Calculated properties

At the LAK ΔSCF on r²SCAN geometries level, a Zn atom (neighbours O at 1.88, 1.88 and 2.09 Å; H at 1.72 Å; nearest metal In at 2.90 Å; 1.72 Å from the defect) at an O vacancy holding two H (charge +2; as one H on metal and a hydroxyl; the missing O was bonded to 3 In and 1 Zn; nearest metals Zn at 1.9 Å, In at 2.0 Å, In at 2.3 Å, In at 2.9 Å and Zn at 3.7 Å) in amorphous oxide with a metal composition of In:Ga:Zn = 1:1:2 (remark: not checked against measurements; a learned potential made the glass; without the cell's charged background, about 0.2 eV higher per unit of positive charge) shows a core-electron binding energy shift ΔCEBE of Zn 2p from the Zn mean in the defect-free film of 0.57 eV. At the LAK ΔSCF on r²SCAN geometries level, a Zn atom (neighbours O at 1.91, 1.91 and 2.06 Å; nearest metal Ga at 3.05 Å; 2.19 Å from the defect) at an O vacancy (charge +2; the missing O was bonded to 1 In and 3 Zn; nearest metals Zn at 2.2 Å, In at 2.2 Å, Zn at 2.4 Å, Zn at 2.5 Å and Zn at 3.3 Å) in glassy InGaZnO4 (remark: not checked against measurements; a learned potential made the glass; without the cell's charged background, about 0.2 eV higher per unit of positive charge) shows a core-electron binding energy shift ΔCEBE of Zn 2p from the Zn mean in the defect-free film of 1.29 eV. At the LAK ΔSCF on r²SCAN geometries level, the nearest metal to an H on metal at an O vacancy holding one H (charge -1; with two electrons trapped on metals) in amorphous oxide with a metal composition of In:Ga:Zn = 3:1:2 (remark: not checked against measurements; a learned potential made the glass; without the cell's charged background, about 0.2 eV higher per unit of positive charge; some sites may ionize in a larger cell; most sites are probably less stable than at charge +1) shows a ΔEB(Zn 2p) relative to the Zn average in the defect-free film (mean of 4 sites where the atom is Zn) of 0.26 eV, a Zn 2p BE shift vs. the defect-free film's Zn mean (lowest of 4 Zn sites) of 0.12 eV and a Zn 2p chemical shift with respect to the average Zn 2p binding energy in the defect-free film, highest of 4 sites where that atom is zinc of 0.49 eV. According to HSE06 ΔSCF on r²SCAN geometries, a Zn atom (neighbours O at 1.92, 1.93, 1.99 and 2.01 Å; nearest metal Zn at 2.94 Å) in amorphous oxide with a metal composition of In:Ga:Zn = 4:1:1 (pristine, quenched model 1) (remark: not checked against measurements; a learned potential made the glass) has a core-electron binding energy shift ΔCEBE of Zn 2p from the Zn mean in the defect-free film of -0.18 eV. According to HSE06 ΔSCF on r²SCAN geometries, a Zn atom (neighbours O at 1.91, 1.97, 2.11, 2.31 and 2.41 Å; nearest metal Ga at 2.86 Å) in amorphous oxide with a metal composition of In:Ga:Zn = 1:4:1 (pristine, quenched model 1) (remark: not checked against measurements; a learned potential made the glass) has a core-electron binding energy shift ΔCEBE of Zn 2p from the Zn mean in the defect-free film of 0.66 eV. According to HSE06 ΔSCF on r²SCAN geometries, a Zn atom (neighbours O at 1.88, 1.99, 2.05 and 2.10 Å; nearest metal Ga at 2.92 Å; 3.76 Å from the defect) at interstitial H (charge +1; as a hydroxyl; nearest metals Ga at 2.4 Å, Ga at 2.4 Å, Ga at 2.7 Å, Ga at 2.8 Å and Ga at 3.2 Å) in amorphous oxide with a metal composition of In:Ga:Zn = 1:2:1 (remark: not checked against measurements; a learned potential made the glass; includes a lasting rearrangement of the glass; without the cell's charged background, about 0.2 eV higher per unit of positive charge) has a core-electron binding energy shift ΔCEBE of Zn 2p from the Zn mean in the defect-free film of 0.21 eV. According to LAK ΔSCF on r²SCAN geometries, a Zn atom (neighbours O at 1.91, 1.94, 1.99 and 2.12 Å; nearest metal Zn at 3.03 Å) in amorphous indium-zinc oxide (2:1 In:Zn) (pristine, quenched model 1) (remark: not checked against measurements; a learned potential made the glass) has a core-electron binding energy shift ΔCEBE of Zn 2p from the Zn mean in the defect-free film of -0.09 eV. According to HSE06 ΔSCF on r²SCAN geometries, a Zn atom (neighbours O at 1.91, 1.94, 1.99 and 2.02 Å; nearest metal In at 3.08 Å) in amorphous oxide with a metal composition of In:Ga:Zn = 2:2:1 (pristine, quenched model 3) (remark: not checked against measurements; a learned potential made the glass) has a core-electron binding energy shift ΔCEBE of Zn 2p from the Zn mean in the defect-free film of 0.22 eV. At the LAK ΔSCF on r²SCAN geometries level, a Zn atom (with a share of the trapped electrons; neighbours O at 1.96 and 1.97 Å; nearest metal Zn at 2.42 Å; 1.66 Å from the defect) at an O vacancy holding one H (charge -1; as H on metal; the missing O was bonded to 4 Zn; nearest metals Zn at 1.5 Å, Zn at 1.7 Å, In at 2.1 Å, Zn at 2.7 Å and Zn at 3.3 Å) in amorphous oxide with a metal composition of In:Ga:Zn = 1:1:4 (remark: not checked against measurements; a learned potential made the glass; it may ionize in a larger cell; metals trap two of the electrons, and in HSE06 such forms are almost never as stable as charge +1; without the cell's charged background, about 0.2 eV higher per unit of positive charge) shows a core-electron binding energy shift ΔCEBE of Zn 2p from the Zn mean in the defect-free film of -0.24 eV. According to r²SCAN ΔSCF, a Zn atom (with a share of the trapped electrons; neighbours O at 1.92, 1.94 and 1.98 Å; nearest metal Zn at 2.69 Å; 2.18 Å from the defect) at an O vacancy (charge 0; the missing O was bonded to 3 In and 2 Zn; nearest metals In at 1.5 Å, Zn at 2.2 Å, Zn at 2.3 Å, In at 2.6 Å and In at 2.6 Å) in amorphous indium-zinc oxide (1:5 In:Zn) (remark: not checked against measurements; a learned potential made the glass) has a core-electron binding energy shift ΔCEBE of Zn 2p from the Zn mean in the defect-free film of -0.27 eV. According to LAK ΔSCF on r²SCAN geometries, the metal atom (of those within 4 Å) whose 1s level changes most at an O vacancy (charge +2) in amorphous In-Ga-Zn oxide (In:Ga:Zn = 5:1:6) (remark: not checked against measurements; a learned potential made the glass; without the cell's charged background, about 0.2 eV higher per unit of positive charge; some sites include a lasting rearrangement of the glass) has a ΔEB(Zn 2p) relative to the Zn average in the defect-free film (mean of 8 sites where the atom is Zn) of 0.41 eV, a Zn 2p BE shift vs. the defect-free film's Zn mean (lowest of 8 Zn sites) of -0.33 eV and a Zn 2p chemical shift with respect to the average Zn 2p binding energy in the defect-free film, highest of 8 sites where that atom is zinc of 0.91 eV. At the LAK ΔSCF on r²SCAN geometries level, a Zn atom (neighbours O at 1.94, 1.94, 2.00 and 2.09 Å; nearest metal Zn at 2.79 Å) in amorphous In-Ga-Zn oxide (In:Ga:Zn = 1:3:6) (defect-free, quenched sample 3) (remark: not checked against measurements; a learned potential made the glass) shows a core-electron binding energy shift ΔCEBE of Zn 2p from the Zn mean in the defect-free film of 0.01 eV. According to LAK ΔSCF on r²SCAN geometries, a Zn atom (with a share of the trapped electrons; neighbours O at 1.93 and 2.04 Å; nearest metal Zn at 2.48 Å; 2.03 Å from the defect) at an O vacancy holding one H (charge -1; as H on metal; the missing O was bonded to 1 In and 3 Zn; nearest metals Zn at 1.9 Å, Zn at 2.0 Å, Zn at 2.1 Å, In at 2.1 Å and Zn at 3.0 Å) in amorphous indium-zinc oxide (1:3 In:Zn) (remark: not checked against measurements; a learned potential made the glass; it may ionize in a larger cell; metals trap two of the electrons, and in HSE06 such forms are almost never as stable as charge +1; without the cell's charged background, about 0.2 eV higher per unit of positive charge) has a core-electron binding energy shift ΔCEBE of Zn 2p from the Zn mean in the defect-free film of 0.39 eV. According to LAK ΔSCF on r²SCAN geometries, a Zn atom (with a share of the trapped electrons; neighbours O at 1.94 and 1.98 Å; nearest metal Ga at 2.43 Å; 1.22 Å from the defect) at an O vacancy holding one H (charge -1; as H on metal; the missing O was bonded to 2 Ga and 1 Zn; nearest metals Zn at 1.2 Å, Ga at 1.8 Å, Ga at 2.2 Å, Zn at 3.1 Å and Zn at 3.6 Å) in amorphous oxide with a metal composition of In:Ga:Zn = 1:3:2 (remark: not checked against measurements; a learned potential made the glass; metals trap two of the electrons, and in HSE06 such forms are almost never as stable as charge +1; includes a lasting rearrangement of the glass; without the cell's charged background, about 0.2 eV higher per unit of positive charge) has a core-electron binding energy shift ΔCEBE of Zn 2p from the Zn mean in the defect-free film of 0.27 eV. According to r²SCAN ΔSCF, a Zn atom (neighbours O at 1.92, 1.94, 2.01 and 2.02 Å; nearest metal Zn at 2.74 Å) in amorphous gallium-zinc oxide (1:2 Ga:Zn) (pristine, quenched model 1) (remark: not checked against measurements; a learned potential made the glass) has a core-electron binding energy shift ΔCEBE of Zn 2p from the Zn mean in the defect-free film of 0.34 eV. At the PBEsol ΔSCF on r²SCAN geometries level, Li on Zn's site next to interstitial H in wurtzite ZnO (P63mc) (charge 0, atom: Zn with 4 O at 1.96 to 2.00 Å and 1 Li at 2.61 Å, 2.6 Å from the defect) (remark: such values missed their lab check, which had only other elements) shows a Zn 2p XPS chemical shift relative to the defect-free host of -0.02 eV.